Simulation summary

At the PBE+D3(BJ) level, trigonal NbMoSe2Te2 in P3m1 shows a density of states within about 0.2 eV of the Fermi level of 0.587 states/eV per atom. According to r2SCAN+rVV10, rhombohedral PtPdSTe in R3m has a density of states within about 0.2 eV of the Fermi level of 0.537 states/eV per atom and a mean Fermi velocity of 5.756 10⁵ m/s. At the AM05 level, rock-salt zirconium monocarbide in Fm-3m (at 20 GPa) shows a density of states within about 0.2 eV of the Fermi level of 0.146 states/eV per atom, a Drude plasma energy (mean over directions) of 3.370 eV and a resistivity times mean free path, ρλ (mean over directions) of 28.25 10⁻¹⁶ Ω m². At the DFT-PBE level, orthorhombic ZrTaSi2 in Pmmm shows a density of states within about 0.2 eV of the Fermi level of 0.499 states/eV per atom and a mean Fermi velocity of 5.797 10⁵ m/s. At the DFT-PBE level, TaSe2 in P63/mmc (+1.5% biaxial strain in the (0001) plane, other dimensions held) shows a density of states within about 0.2 eV of the Fermi level of 0.824 states/eV per atom. At the DFT-PBE level, rhombohedral SiC (silicon carbide) in R3m (at 3 GPa) shows a density of states within about 0.2 eV of the Fermi level of 0.148 states/eV per atom. At the DFT-PBE level, Nb3VN4 in Pm-3m shows a density of states within about 0.2 eV of the Fermi level of 0.561 states/eV per atom and a largest spin moment on one atom of 1.332 μB. At the DFT-PBE level, orthorhombic Pt4Pd2GeSi2 in Immm shows a density of states within about 0.2 eV of the Fermi level of 0.292 states/eV per atom. At the DFT-PBE level, tetragonal WNb3 in P4/mmm shows a density of states within about 0.2 eV of the Fermi level of 1.087 states/eV per atom. At the DFT (r2SCAN) level, a two-dimensional structure of TaMoSe4 shows a density of states within about 0.2 eV of the Fermi level of 0.471 states/eV per atom. At the BLYP level, Ru4HfNbSi4 in P4/mmm shows a density of states within about 0.2 eV of the Fermi level of 0.651 states/eV per atom. At the DFT-PBE level, MnFe2Co in P2/m shows a density of states within about 0.2 eV of the Fermi level of 1.225 states/eV per atom, a spin polarisation near the Fermi level of 35.45 % and a largest spin moment on one atom of 2.299 μB. According to DFT-PBEsol, orthorhombic TaRuRhCo in Pmmm (+3% strain along [010], no Poisson relaxation) has a density of states within about 0.2 eV of the Fermi level of 0.946 states/eV per atom, a mean Fermi velocity of 3.664 10⁵ m/s, an energy relative to the unstrained cell of 14.46 meV/atom and a uniaxial stress, positive in tension of 11.38 GPa. At the DFT-PBE level, trigonal TaMoN2 in P-3m1 ((10-10) biaxial strain, ε∥ = +1.6%, ε⊥ = 0) shows a density of states within about 0.2 eV of the Fermi level of 0.425 states/eV per atom, a mean Fermi velocity of 5.794 10⁵ m/s, an energy relative to the unstrained cell of 13.54 meV/atom and a mean in-plane stress, positive in tension of 12.29 GPa. According to DFT-PBE, monoclinic AgInSn in Cm ((010) biaxial strain, ε∥ = +2%, ε⊥ = 0) has a density of states within about 0.2 eV of the Fermi level of 0.464 states/eV per atom and a mean in-plane stress, positive in tension of 1.899 GPa. According to DFT-PBEsol, hexagonal YZn3C2 in P6/mmm has a density of states within about 0.2 eV of the Fermi level of 0.403 states/eV per atom.